When CuRh2Si in #225 is calculated with r2SCAN, the average atomic basin volume of rhodium from Bader analysis is 15.0 Å^3, the average atomic basin volume of copper from Bader analysis is 9.6 Å^3 and the average atomic basin volume of silicon from Bader analysis is 10.2 Å^3. We ran r2SCAN+rVV10 shifted to the HSE06 gap on KPuS3Zn in #63 and found that its calculated onset energy in excess of the band gap E_g is 0.55 eV, its direct absorption edge (α = 10 μm⁻¹) is 2.92 eV, its direct-transition absorption coefficient α(589 nm) is 0.00 per μm and its ideal solar cell efficiency for a 0.5 μm thick absorber with direct absorption only is 9.0 %.